DFT results

- CdCo2S3 in Cc: DFT (r2SCAN) volumetric mass density 4.47 g/cm³, formation energy ΔE<sub>cp</sub> relative to the most competing phases 31 meV/atom, atomization energy per atom 3.81 eV atom⁻¹
- SrCu<sub>2</sub>O<sub>2</sub> in I4<sub>1</sub>/amd, no. 141: r2SCAN+rVV10 volumetric mass density 5.71 g/cm³, formation energy ΔE<sub>cp</sub> relative to the most competing phases 41 meV/atom, atomization energy per atom 4.73 eV atom⁻¹ [experiment: density 5.51 g/cm³ (single crystal, direct density measurement)]
- CaY<sub>2</sub>Po<sub>4</sub> in C2/m, no. 12: r2SCAN+rVV10 volumetric mass density 6.86 g/cm³, formation energy ΔE<sub>cp</sub> relative to the most competing phases 5 meV/atom, atomization energy per atom 4.38 eV atom⁻¹
- CrTa<sub>17</sub>N<sub>9</sub> in P1, no. 1: DFT (r2SCAN) volumetric mass density 15.12 g/cm³, formation energy ΔE<sub>cp</sub> relative to the most competing phases 101 meV/atom, atomization energy per atom 7.65 eV atom⁻¹
- Mn<sub>3</sub>Sc<sub>4</sub>In<sub>6</sub>Al<sub>11</sub>O<sub>36</sub> in P321, no. 150: DFT (r2SCAN) volumetric mass density 5.03 g/cm³, formation energy ΔE<sub>cp</sub> relative to the most competing phases 45 meV/atom, atomization energy per atom 5.88 eV atom⁻¹
- AgMgZnInTe<sub>4</sub> in I-4, no. 82: r2SCAN+rVV10 volumetric mass density 5.34 g/cm³, formation energy ΔE<sub>cp</sub> relative to the most competing phases 10 meV/atom, atomization energy per atom 2.96 eV atom⁻¹
- SrBiNbO<sub>5</sub> in Cm, no. 8: DFT (r2SCAN) volumetric mass density 6.81 g/cm³, formation energy ΔE<sub>cp</sub> relative to the most competing phases 25 meV/atom, atomization energy per atom 5.67 eV atom⁻¹
- ZnAlPO in P1, no. 1: r2SCAN+rVV10 volumetric mass density 3.79 g/cm³, formation energy ΔE<sub>cp</sub> relative to the most competing phases 118 meV/atom, atomization energy per atom 4.47 eV atom⁻¹
- Li2Al3AsS4 in I-4m2: DFT (r2SCAN) volumetric mass density 2.44 g/cm³, formation energy ΔE<sub>cp</sub> relative to the most competing phases 42 meV/atom, atomization energy per atom 4.12 eV atom⁻¹
- V<sub>2</sub>Mn<sub>3</sub>C<sub>3</sub> in C2/m, no. 12: DFT (r2SCAN) volumetric mass density 6.05 g/cm³, formation energy ΔE<sub>cp</sub> relative to the most competing phases 71 meV/atom, atomization energy per atom 5.51 eV atom⁻¹, electronic DOS g(E<sub>F</sub>) 0.39 per eV per atom
- Y12MnCo4Pb in Immm: DFT (r2SCAN) volumetric mass density 5.67 g/cm³, formation energy ΔE<sub>cp</sub> relative to the most competing phases 9 meV/atom, atomization energy per atom 4.31 eV atom⁻¹, electronic DOS g(E<sub>F</sub>) 0.57 per eV per atom
- YAgIn in Pnma, no spin: DFT (r2SCAN) volumetric mass density 7.32 g/cm³, atomization energy per atom 3.63 eV atom⁻¹, electronic DOS g(E<sub>F</sub>) 0.447 per eV per atom
- Bi<sub>2</sub>S<sub>5</sub> in C2, no. 5: DFT (r2SCAN) volumetric mass density 4.76 g/cm³, formation energy ΔE<sub>cp</sub> relative to the most competing phases 25 meV/atom, atomization energy per atom 3.04 eV atom⁻¹
- HgBe<sub>4</sub>Se<sub>5</sub> in Pna2<sub>1</sub>, no. 33: r2SCAN+rVV10 volumetric mass density 5.54 g/cm³, formation energy ΔE<sub>cp</sub> relative to the most competing phases 33 meV/atom, atomization energy per atom 3.75 eV atom⁻¹
- Cu<sub>3</sub>NbO<sub>4</sub> in P6<sub>3</sub>, no. 173: DFT (r2SCAN) volumetric mass density 4.66 g/cm³, formation energy ΔE<sub>cp</sub> relative to the most competing phases 149 meV/atom, atomization energy per atom 5.09 eV atom⁻¹
- AgGaS2 in P21/c: DFT (r2SCAN) volumetric mass density 4.71 g/cm³, formation energy ΔE<sub>cp</sub> relative to the most competing phases 63 meV/atom, atomization energy per atom 3.48 eV atom⁻¹ [experiment: AgGaS2 (I-42d): density 4.7 g/cm³]
- MnRh<sub>3</sub>Sb<sub>4</sub> in P-31m, no. 162: r2SCAN+rVV10 volumetric mass density 9.09 g/cm³, formation energy ΔE<sub>cp</sub> relative to the most competing phases 60 meV/atom, atomization energy per atom 4.47 eV atom⁻¹, electronic DOS g(E<sub>F</sub>) 0.47 per eV per atom
- SiBI7 in R3: DFT (r2SCAN) volumetric mass density 3.73 g/cm³, formation energy ΔE<sub>cp</sub> relative to the most competing phases 8 meV/atom, atomization energy per atom 2.46 eV atom⁻¹
- Sc<sub>3</sub>In<sub>2</sub>N<sub>5</sub> in R3m, no. 160: DFT (r2SCAN) volumetric mass density 5.52 g/cm³, formation energy ΔE<sub>cp</sub> relative to the most competing phases 171 meV/atom, atomization energy per atom 5.26 eV atom⁻¹
- CuAl<sub>3</sub>O<sub>6</sub> in R3, no. 146: DFT (r2SCAN) volumetric mass density 4.57 g/cm³, formation energy ΔE<sub>cp</sub> relative to the most competing phases 41 meV/atom, atomization energy per atom 5.77 eV atom⁻¹
- GaNbTe<sub>3</sub> in P-3, no. 147: r2SCAN+rVV10 volumetric mass density 6.21 g/cm³, formation energy ΔE<sub>cp</sub> relative to the most competing phases 41 meV/atom, atomization energy per atom 3.92 eV atom⁻¹, electronic DOS g(E<sub>F</sub>) 0.42 per eV per atom
- Ta<sub>2</sub>Cr<sub>3</sub>C<sub>2</sub> in I4/mmm, no. 139: DFT (r2SCAN) volumetric mass density 10.40 g/cm³, atomization energy per atom 6.27 eV atom⁻¹, electronic DOS g(E<sub>F</sub>) 0.297 per eV per atom
- D022 VPd3 in I4/mmm: DFT (r2SCAN) volumetric mass density 10.60 g/cm³, formation energy ΔE<sub>cp</sub> relative to the most competing phases -9 meV/atom, atomization energy per atom 4.52 eV atom⁻¹, electronic DOS g(E<sub>F</sub>) 0.72 per eV per atom
- Mg<sub>2</sub>Fe<sub>5</sub>Cu<sub>2</sub>CdAl<sub>6</sub> in P4/mmm, no. 123: r2SCAN+rVV10 volumetric mass density 5.55 g/cm³, formation energy ΔE<sub>cp</sub> relative to the most competing phases 54 meV/atom, atomization energy per atom 3.93 eV atom⁻¹, electronic DOS g(E<sub>F</sub>) 0.42 per eV per atom
- AuIrO<sub>4</sub> in C2/c, no. 15: DFT (r2SCAN) volumetric mass density 7.74 g/cm³, formation energy ΔE<sub>cp</sub> relative to the most competing phases 228 meV/atom, atomization energy per atom 3.96 eV atom⁻¹
- Co<sub>3</sub>SnSi in Pmc2<sub>1</sub>, no. 26: DFT (r2SCAN) volumetric mass density 8.19 g/cm³, formation energy ΔE<sub>cp</sub> relative to the most competing phases 60 meV/atom, atomization energy per atom 4.55 eV atom⁻¹, electronic DOS g(E<sub>F</sub>) 0.45 per eV per atom
- V2MoO8 in P21/m: r2SCAN+rVV10 volumetric mass density 3.96 g/cm³, formation energy ΔE<sub>cp</sub> relative to the most competing phases 28 meV/atom, atomization energy per atom 5.84 eV atom⁻¹
- CaIr<sub>2</sub>O<sub>5</sub> in P2/m, no. 10: DFT (r2SCAN) volumetric mass density 9.17 g/cm³, formation energy ΔE<sub>cp</sub> relative to the most competing phases 45 meV/atom, atomization energy per atom 5.32 eV atom⁻¹, electronic DOS g(E<sub>F</sub>) 0.39 per eV per atom
- TiCu3Si3 in P4/nmm: DFT (r2SCAN) volumetric mass density 5.65 g/cm³, formation energy ΔE<sub>cp</sub> relative to the most competing phases 75 meV/atom, atomization energy per atom 4.54 eV atom⁻¹, electronic DOS g(E<sub>F</sub>) 0.27 per eV per atom
- LiTi<sub>2</sub>WN<sub>5</sub> in Cmc2<sub>1</sub>, no. 36, no spin: DFT (r2SCAN) volumetric mass density 6.19 g/cm³, atomization energy per atom 5.92 eV atom⁻¹
- BaMoS3 in Pnma: DFT (r2SCAN) volumetric mass density 4.67 g/cm³, formation energy ΔE<sub>cp</sub> relative to the most competing phases 130 meV/atom, atomization energy per atom 4.73 eV atom⁻¹, electronic DOS g(E<sub>F</sub>) 0.45 per eV per atom
- InTe in Fm-3m, no spin: r2SCAN+rVV10 volumetric mass density 6.79 g/cm³, atomization energy per atom 2.97 eV atom⁻¹, electronic DOS g(E<sub>F</sub>) 0.445 per eV per atom [experiment: InTe (tetragonal, I4/mcm): density 6.29 g/cm³]